crystal & symmetry & case & theory & median free path (heat carriers) [nm] & median speed (heat carriers) [km/s] & median lifetime (heat carriers) [ps] \\
\hline
CuBiO3 & P21/c & at T = 300 K & r2SCAN meta-GGA & 27 & 1.7 & 15 \\
SnCr2SrO6 & R3 & at T = 300 K & r2SCAN+U & 130 & 3.7 & 26 \\
tetragonal lanthanum orthovanadate & I41/amd & at T = 300 K & r2SCAN meta-GGA & 37 & 3.4 & 10 \\
ScSiSe3 & R-3 & at 300 K & r2SCAN+rVV10 & 77 & 2.6 & 23 \\